Calculated properties

Rb<sub>2</sub>AgRhH<sub>6</sub> (P-3m1), ε<sub>biax</sub> = -1.5% in the (0001) plane | PBEsol+DMFT | largest lasting moment of a d shell in the paramagnet: 0.000 μB | largest instantaneous moment of a d shell: 1.070 μB
Ti3TaO (Pm-3m) | PBEsol+DMFT | largest lasting moment of a d shell in the paramagnet: 0.106 μB | largest instantaneous moment of a d shell: 1.585 μB | mass enhancement of the quasiparticles: 1.152
Ni<sub>5</sub>Ag (P4/mmm) | PBEsol+DMFT | largest lasting moment of a d shell in the paramagnet: 0.382 μB | largest instantaneous moment of a d shell: 1.042 μB | mass enhancement of the quasiparticles: 2.461
Ru, -2% strain applied along the [1-100] axis | PBEsol+DMFT | largest lasting moment of a d shell in the paramagnet: 0.067 μB | largest instantaneous moment of a d shell: 1.580 μB | mass enhancement of the quasiparticles: 1.178
YV<sub>2</sub>Ge<sub>2</sub> (I4/mmm) | PBEsol+DMFT | largest lasting moment of a d shell in the paramagnet: 0.228 μB | largest instantaneous moment of a d shell: 1.887 μB | mass enhancement of the quasiparticles: 1.264
MgLaNi<sub>2</sub>P<sub>2</sub> (P-3m1), ε<sub>biax</sub> = -1.5% in the (11-20) plane | PBEsol+DMFT | largest lasting moment of a d shell in the paramagnet: 0.056 μB | largest instantaneous moment of a d shell: 0.947 μB | mass enhancement of the quasiparticles: 1.203
TiMoSi<sub>3</sub>C<sub>5</sub> (P3m1), ε<sub>biax</sub> = +1% in the (0001) plane | PBEsol+DMFT | largest lasting moment of a d shell in the paramagnet: 0.238 μB | largest instantaneous moment of a d shell: 1.765 μB | mass enhancement of the quasiparticles: 1.114
FeCoB<sub>2</sub> (Imm2) | PBEsol+DMFT | largest lasting moment of a d shell in the paramagnet: 0.235 μB | largest instantaneous moment of a d shell: 1.686 μB | mass enhancement of the quasiparticles: 1.402